First-principles data

Within r²SCAN+rVV10, CO on Se's site in free-standing monolayer 2H-WSe2 (remark: not checked against measurements) is found to have a formation energy when neutral (from graphite, O2 gas and solid Se) of 0.87 eV.
Cl substitutional at the S site of freestanding single-layer 2H-WS2 was studied in DFT-HSE06 (remark: a lower bound, as the guest's own compounds aren't counted; not checked against measurements), where its formation energy of the neutral defect under W-rich conditions, with μ_Cl referenced to Cl2 gas equals 0.45 eV and its formation energy of the neutral defect under S-rich conditions, with μ_Cl referenced to Cl2 gas equals 1.82 eV.
Within DFT-HSE06, O2 on Se's site in free-standing monolayer 1T-PtSe2 (remark: depends on the cell's size; a hybrid suits the metal reservoir poorly; not checked against measurements) is found to have a formation energy for charge state q = 0, with μ_Se from solid Se and the other species referenced to O2 gas of 0.38 eV.
Hf adatom on free-standing monolayer h-BN was studied in rev-vdW-DF2 (remark: not checked against measurements), where its E_f^0 referenced to hcp hafnium equals 5.68 eV.